Calculated properties

When an O atom (neighbours Ga at 1.84 Å (which has 4 O), In at 2.17 Å (5 O), In at 2.45 Å (5 O), In at 2.47 Å (6 O); 2.49 Å from the defect) at an O vacancy holding two H (charge 0; as two H on metals; the missing O was bonded to 1 In and 2 Ga; nearest metals Ga at 1.8 Å, In at 2.2 Å, Ga at 2.4 Å, Ga at 3.4 Å and Ga at 3.8 Å) in amorphous 2:3:1 indium-gallium-zinc oxide is calculated with r²SCAN (remark: such values missed their lab check; a learned potential made the glass), the ¹⁷O quadrupolar coupling constant C_Q is 2.60 MHz and the EFG asymmetry parameter η is 0.83.

We ran HSE06 on r2SCAN geometries on an O atom (bonded to 1 In and 3 Ga; 2.57 Å from the defect) at an O vacancy (charge 0; the missing O was bonded to 1 In and 2 Ga; nearest metals Ga at 1.2 Å, In at 2.2 Å, Ga at 2.6 Å, Ga at 2.8 Å and Ga at 3.5 Å) in amorphous ternary oxide containing indium and gallium in a mole ratio of 1 to 2 (remark: such values missed their lab check; a learned potential made the glass) and found that its ¹⁷O quadrupolar coupling constant C_Q is 2.61 MHz.